First-principles data

Q: What does PET-OMat-S (machine-learned potential) give for Ti3Hf2C2N3 [I4/mmm] (+0.8% biaxial strain in the (001) plane)?
A: The E(ε) − E(0) is 2.373 meV per atom and the average of the two in-plane principal stresses (tension taken as positive) is 4.283 GPa.

Task: estimate the SevenNet-l3i5 (machine-learned potential) result for HfMoCSi [R3m].
Answer: isotropic shear modulus μ (Hill approximation) 69.63 GPa, Young's modulus (Voigt–Reuss–Hill average) 185.6 GPa, elastic constant C11 266.6 GPa, elastic constant C12 115.3 GPa, elastic constant C13 154.1 GPa and elastic constant C33 298.9 GPa

Q: What does PBEsol give for Ti7V [P-6m2] (+2% biaxial strain in the (0001) plane)?
A: The perpendicular strain ε_⊥ along the (0001) normal is -2.200 %.

Q: What does MACE-MPA-0 (machine-learned potential) give for NbP [I41md] (+0.5% biaxial strain in the (001) plane)?
A: The E(ε) − E(0) is 0.953 meV per atom and the average of the two in-plane principal stresses (tension taken as positive) is 1.948 GPa.